{"compound": "Si2Ti", "space_group": "No. 70", "system": "C at an interstitial site adjacent to a vacant Si site (C_i–Va_Si), a < b < c", "method": "r2SCAN", "remark": "not checked against measurements", "formation-energy difference from C_Si [eV]": -0.18, "relative formation energy of C (most stable site = 0) under extreme Ti-rich conditions, at which a native defect forms at no energy cost [eV]": 0.22, "relative formation energy of C (most stable site = 0) under extreme Si-rich conditions, at which a native defect forms at no energy cost [eV]": 2.18, "formation energy relative to the most stable C site, at the midpoint of the chemical potential range [eV]": 1.13}